First-principles data

## Al8As5P3 (Amm2)
GFN1-xTB (tight binding) results
Debye temperature Θ_D from the average sound velocity: 371.7 K

## Ca3MnO4 (Pm-3m)
GGA-PBEsol results
net spin moment: 0.00 μB per atom

## Pb3SnTi2O9 (Cm)
DFT-LDA results
mean Sn-site bond distance (CN = 6): 2.042 Å

## FeCoNi2B2 (Fmm2)
SevenNet-l3i5 (machine-learned potential) results
volume per atom: 8.8 A^3/atom